Calculated properties

DFT-LDA predicts that tetragonal TiCd₂Sn [P4/mmm] (in the unit cell of TiAu₂Sn) has a density of states within about 0.2 eV of the Fermi level of 0.372 states/eV per atom and a mean Fermi velocity of 5.342 10⁵ m/s.

r2SCAN meta-GGA predicts that monoclinic Pt₂Ge₂TeS [P2₁] (remark: without LO-TO splitting) has a top optical phonon of 302 cm⁻¹.